Calculated properties

## bare TiC(100) surface, ordered monolayer of the carboxylic acid C13H26O2 (R-COOH → RCOO* + ½ H2, R = dodecyl), Γ = 4.29 molecules nm⁻², 2/cell
r²SCAN+rVV10 on rev-vdW-DF2 geometries results
remark: this kind of calculation missed its lab check; such changes were mostly too negative
overlayer-induced change in work function ΔW: -0.48 eV

## bare Au(111), ordered monolayer of the thiol C6H5F9S (R-SH → RS* + ½ H2, R = 1H,1H,2H,2H-perfluorohexyl), 2.75 molecules per nm², 1 per cell
rev-vdW-DF2 results
remark: this kind of calculation missed its lab check; without the metal adatoms that real thiolates bind; such changes were mostly too negative; without the herringbone reconstruction
overlayer-induced change in work function ΔW: -0.31 eV

## bare AlN(10-10) surface, ordered monolayer of the sulfonic acid C10H5F17O3S (R-SO3H → RSO3* + H*, R = 1H,1H,2H,2H-perfluorodecyl, H* on a surface anion), Γ = 2.59 molecules nm⁻², 2/cell
BEEF-vdW on rev-vdW-DF2 geometries results
remark: this kind of calculation missed its lab check; such changes were mostly too negative
work function change upon coating (vacuum level shift, no band bending): 0.32 eV

## clean Ta(110), ordered monolayer of the carboxylic acid C7H6O2 (R-COOH → RCOO* + ½ H2, R = phenyl), Γ = 4.35 molecules nm⁻², 2/cell
rev-vdW-DF2 results
remark: this kind of calculation missed its lab check; such changes were mostly too negative; a carboxylate has bent over, and binds through its carbon too
overlayer-induced change in work function ΔW: -1.16 eV